r2SCAN+rVV10 run on tetragonal AcNaS₂ (I4₁/amd, No. 141) finished: mass density = 4.79 g/cc, energy relative to competing phases = -12 meV/atom, E_coh per atom = 4.89 eV/atom
r2SCAN+U run on trigonal CrNaO₆Se₂ (P3, No. 143) finished: mass density = 3.71 g/cc
r2SCAN run on tetragonal V₂Zr (I4₁/amd, No. 141) finished: mass density = 6.18 g/cc, energy relative to competing phases = 49 meV/atom, E_coh per atom = 4.94 eV/atom, N(EF) = 0.92 per eV per atom [experiment: V2Zr (Fd-3m): density 6.4 g/cm³]
r2SCAN run on monoclinic BiO₂Rb (C2/c, No. 15) finished: mass density = 6.34 g/cc, energy relative to competing phases = -27 meV/atom, E_coh per atom = 3.64 eV/atom
r2SCAN+rVV10 run on rhombohedral CoO₃Sc (R3c, No. 161) finished: mass density = 5.21 g/cc, energy relative to competing phases = 86 meV/atom, E_coh per atom = 6.11 eV/atom
r2SCAN+U run on monoclinic Ca₂CrO₆Ru (P2₁/c, No. 14) finished: mass density = 4.95 g/cc, energy relative to competing phases = -40 meV/atom
r2SCAN run on hexagonal CuLi₂ (P6/mmm, No. 191) finished: mass density = 3.15 g/cc, energy relative to competing phases = 63 meV/atom, E_coh per atom = 2.31 eV/atom, N(EF) = 0.35 per eV per atom
r2SCAN+rVV10 run on orthorhombic Ag₂AuK₂ (Immm, No. 71) finished: mass density = 5.97 g/cc, energy relative to competing phases = 38 meV/atom, E_coh per atom = 2.48 eV/atom, N(EF) = 0.23 per eV per atom
r2SCAN+rVV10 run on hexagonal NiS₂Zr (P6₃mc, No. 186), spin-paired calculation finished: mass density = 5.28 g/cc, E_coh per atom = 5.65 eV/atom
r2SCAN+U run on trigonal CaF₆U (P31m, No. 157) finished: mass density = 6.47 g/cc
r2SCAN run on Cu2GaAlO4 (P-3m1) finished: mass density = 5.75 g/cc, E_coh per atom = 5.09 eV/atom
r2SCAN run on tetragonal AlFe₈ (I4/mmm, No. 139) finished: mass density = 7.34 g/cc, energy relative to competing phases = 28 meV/atom, E_coh per atom = 4.61 eV/atom, N(EF) = 0.62 per eV per atom